low-density amorphous InGaZnO$_{4}$ (4.75 g/cm³), O atom (bonded to 1 In, 1 Ga and 1 Zn; to 2 In, 1 Ga and 1 Zn without the defect; 2.98 Å from the defect) at an O vacancy (charge 0; the missing O was bonded to 1 In, 1 Ga and 2 Zn; nearest metals Zn at 2.1 Å, Ga at 2.2 Å, In at 2.3 Å, Zn at 2.4 Å and Zn at 3.0 Å)
functional: HSE06 on r2SCAN geometries
remark: such values missed their lab check; a learned potential made the glass; the sign means little, as η is near 1
¹⁷O quadrupolar coupling constant C_Q: 3.86 MHz